[r2SCAN] Janus PtSSe, 2D form, 3 layers (remark: doubtful): electron affinity = 5.83 eV
[PBE0@PBE] orthorhombic InAl2N3 (110) (Cmc21, No. 36), 9.8 Å film: ionization potential = 6.61 eV
[r2SCAN] rhombohedral PbCdTe2 (R-3m, No. 166), In substitutional on Pb, 1 in 7: density of states within about 0.4 eV of the Fermi level = 0.142 states/eV per atom
[r²SCAN+rVV10+SOC] rhombohedral SrPbCl4 (11-20) (R-3m, No. 166), 7.5 Å film (remark: doubtful: it includes the strain energy of another functional's geometry): surface energy = 0.38 J/m²
[PET-OMat-S (machine-learned potential)] tetragonal FeTe (remark: doubtful: it includes the strain energy of another functional's geometry): formation energy = -0.05 eV per atom
[PBEsol] trigonal HfTaNb2N4 (P3m1, No. 156) (remark: doubtful: it includes the strain energy of another functional's geometry): formation energy = -1.66 eV per atom
[r2SCAN] β-SiC (110), 15.4 Å film, hydrogen-capped: electron affinity = 3.23 eV
[HSEsol] rock-salt PbTe (Fm-3m), (001) surface, 9.7 Å film: calculated smallest direct gap = 1.171 eV [expt.: bulk PbTe (rocksalt, Fm-3m): smallest direct gap = 0.32 eV (300 K)]